Computed values

When Hf3Te [C2/m, No. 12] is calculated with DFT (r2SCAN) (remark: the magnetic order is undecided), the magnetic moment per atom is 0.10 μB/atom.
We ran DFT (r2SCAN) on the (1 3 1) face of Hg2CdF6 [Cmce, No. 64] and found that its valence band maximum below the vacuum level is 7.91 eV.
When Sc5Ni2 [C2/c, No. 15] is calculated with DFT (r2SCAN), the enthalpy of formation is -0.28 eV/atom.
We ran DFT (r2SCAN) on W3N5 [Cmcm, No. 63] and found that its crystallographic density D_x is 13.91 g/cm^3, its formation energy with respect to competing phases is 167 meV per atom, its atomization energy per atom is 6.34 eV/atom and its electronic density of states at the Fermi level N(E_F) is 0.15 per eV per atom. As measured, W0.6N (alloy, δ_H^IV, P63) has a density of 10.63 g/cm³ (film, X-ray density from approximate composition).
We ran DFT (r2SCAN) on MgHfAl [P-6, No. 174] and found that its enthalpy of formation is -0.27 eV/atom.
When Ni2TiSiO6 [P21/c, No. 14] is calculated with r²SCAN+U, the average volume per atom is 10.4 Å^3/atom.
When AuTaWTe5 [P2/c] is calculated with r²SCAN+rVV10, the crystallographic density D_x is 9.32 g/cm^3, the formation energy with respect to competing phases is 46 meV per atom, the atomization energy per atom is 4.31 eV/atom and the electronic density of states at the Fermi level N(E_F) is 0.33 per eV per atom.
We ran DFT (r2SCAN) on Th4C5 [I-42d, No. 122] and found that its average volume per atom is 16.9 Å^3/atom.